Calculations on intermetallic Cr2Rh3 (space group I4/mmm, no. 139) with DFT-HSE06 yield a calculated bandgap energy of 0.00 eV.